compound  space group  theory  result
Ir₂ZnIn₄  R3̄m  r2SCAN meta-GGA  density of states at the Fermi level with spin-orbit coupling 0.42 per eV per atom
BaBiF₅  C2/c  r2SCAN meta-GGA  average net Bader charge per Ba atom 1.75 e; average net Bader charge per Bi atom 2.27 e; average net Bader charge per F atom -0.80 e